DFT results

At the PET-OMAD-S (machine-learned potential) level, CdHgZn₃Te₅ (Imm2) shows a GH of 17.95 GPa, a Young's modulus (Voigt–Reuss–Hill average) of 47.52 GPa, a Hill-averaged Poisson ratio of 0.324, a polycrystalline longitudinal elastic wave velocity vl of 3.317 km/s, a polycrystalline transverse sound velocity of 1.694 km/s and a Debye temperature derived from elastic moduli of 180.9 K. According to PBEsol, CuAu-ordered CuInS2 (P-4m2) has a GH of 26.43 GPa, a Young's modulus (Voigt–Reuss–Hill average) of 71.10 GPa, an elastic stiffness coefficient c11 of 124.1 GPa, an elastic stiffness coefficient c12 of 41.70 GPa, an elastic stiffness coefficient c13 of 65.01 GPa and an elastic stiffness coefficient c33 of 97.09 GPa. According to PBEsol, KLaZr₂O₆ (P4/mmm) has a GH of 86.50 GPa, a Young's modulus (Voigt–Reuss–Hill average) of 221.3 GPa, an elastic stiffness coefficient c11 of 310.9 GPa, an elastic stiffness coefficient c12 of 69.66 GPa and an elastic stiffness coefficient c13 of 100.9 GPa. According to PBEsol, Hg₂Ge₂P₃Bi (C2) has a GH of 25.87 GPa, a Young's modulus (Voigt–Reuss–Hill average) of 67.99 GPa, a Hill-averaged Poisson ratio of 0.314, a polycrystalline longitudinal elastic wave velocity vl of 3.656 km/s, a polycrystalline transverse sound velocity of 1.904 km/s and a Debye temperature derived from elastic moduli of 217.9 K. According to BEEF-vdW, SrS₃ (P-42₁m) has a GH of 19.94 GPa, a Young's modulus (Voigt–Reuss–Hill average) of 50.26 GPa, an elastic stiffness coefficient c11 of 63.95 GPa, an elastic stiffness coefficient c12 of 39.64 GPa, an elastic stiffness coefficient c13 of 13.60 GPa and an elastic stiffness coefficient c33 of 59.03 GPa. At the PBEsol level, BaZrSi₂O₇ (C2) shows a GH of 57.88 GPa, a Young's modulus (Voigt–Reuss–Hill average) of 151.0 GPa, a Hill-averaged Poisson ratio of 0.304, a polycrystalline longitudinal elastic wave velocity vl of 6.787 km/s and a polycrystalline transverse sound velocity of 3.599 km/s. According to PET-OMAD-S (machine-learned potential), NbV₂B₆ (P6/mmm) has a GH of 197.8 GPa, a Young's modulus (Voigt–Reuss–Hill average) of 471.1 GPa, an elastic stiffness coefficient c11 of 565.9 GPa, an elastic stiffness coefficient c12 of 93.06 GPa, an elastic stiffness coefficient c13 of 161.8 GPa and an elastic stiffness coefficient c33 of 352.2 GPa. At the r²SCAN level, cubic antiperovskite Mg₃NSb shows a GH of 69.04 GPa, a Young's modulus (Voigt–Reuss–Hill average) of 164.2 GPa, an elastic stiffness coefficient c11 of 161.2 GPa, an elastic stiffness coefficient c12 of 51.29 GPa and an elastic stiffness coefficient c44 of 80.40 GPa. At the PET-OMAD-S+D3(BJ) (machine-learned potential) level, CdHgMg₅S₇ (R3m) shows a GH of 15.30 GPa, a Young's modulus (Voigt–Reuss–Hill average) of 42.35 GPa, an elastic stiffness coefficient c11 of 86.36 GPa, an elastic stiffness coefficient c12 of 50.88 GPa, an elastic stiffness coefficient c13 of 45.26 GPa and an elastic stiffness coefficient c33 of 90.51 GPa. At the SOGGA level, Ra₄TeSeF₄ (Cmmm) shows a GH of 19.43 GPa, a Young's modulus (Voigt–Reuss–Hill average) of 50.54 GPa, a highest zone-center phonon frequency of the computed cell of 275.4 cm⁻¹, a ΔH_mix relative to Ra₂TeF₂ (I4/mmm) and Ra₂SeF₂ (I4/mmm) of 9.257 meV atom⁻¹, a Hill-averaged Poisson ratio of 0.301 and a polycrystalline longitudinal elastic wave velocity vl of 3.035 km/s. At the PET-OMAD-S (machine-learned potential) level, half-Heusler LuNiSb (F-43m) shows a GH of 54.23 GPa, a Young's modulus (Voigt–Reuss–Hill average) of 139.2 GPa, an elastic stiffness coefficient c11 of 205.4 GPa, an elastic stiffness coefficient c12 of 57.98 GPa, an elastic stiffness coefficient c44 of 44.07 GPa and a Hill-averaged Poisson ratio of 0.283. According to r²SCAN, AlGaN2 (Pmc21) has a GH of 121.3 GPa, a Young's modulus (Voigt–Reuss–Hill average) of 303.9 GPa, a Hill-averaged Poisson ratio of 0.252, an empirically estimated Vickers hardness of 18.32 GPa and a polycrystalline longitudinal elastic wave velocity vl of 8.784 km/s. According to PET-OMAD-S (machine-learned potential), In₅Ga₂As₇ (I-4m2) has a GH of 26.38 GPa, a Young's modulus (Voigt–Reuss–Hill average) of 68.14 GPa, an elastic stiffness coefficient c11 of 94.73 GPa, an elastic stiffness coefficient c12 of 24.10 GPa, an elastic stiffness coefficient c13 of 43.60 GPa and an elastic stiffness coefficient c33 of 77.68 GPa. According to PET-MAD-S 1.6 (machine-learned potential), KNaSn₂Bi₂ (P4mm) has a GH of 2.48 GPa, a Young's modulus (Voigt–Reuss–Hill average) of 7.12 GPa, an elastic stiffness coefficient c11 of 26.43 GPa, an elastic stiffness coefficient c12 of 22.32 GPa, an elastic stiffness coefficient c13 of 10.39 GPa and an elastic stiffness coefficient c33 of 24.57 GPa. According to rigid-ion Morse (force field), Mg₄ZnO₅ (I4/mmm) has a GH of 103.0 GPa, a Young's modulus (Voigt–Reuss–Hill average) of 257.5 GPa, an elastic stiffness coefficient c11 of 311.7 GPa, an elastic stiffness coefficient c12 of 94.80 GPa, an elastic stiffness coefficient c13 of 108.5 GPa and an elastic stiffness coefficient c33 of 300.7 GPa. At the PBEsol level, Cd₂SnS₃ (P-3m1) shows a GH of 31.02 GPa, a Young's modulus (Voigt–Reuss–Hill average) of 81.76 GPa, an elastic stiffness coefficient c11 of 115.5 GPa, an elastic stiffness coefficient c12 of 54.51 GPa, an elastic stiffness coefficient c13 of 56.77 GPa and an elastic stiffness coefficient c33 of 106.3 GPa.